GaAl7N8 (Cm), Re on Al's site, an ordered alloy, on the 4b site with 4 N neighbours at a mean 1.89 Å by DD-RSH-CAM -> d_NN(Re–N) at q = +4 1.80 Å, off-center displacement of Re (charge state +4) 0.02 Å, d_NN(Re–N) at q = +3 1.85 Å, off-center displacement of Re (charge state +3) 0.05 Å, d_NN(Re–N) at q = +2 1.90 Å, off-center displacement of Re (charge state +2) 0.09 Å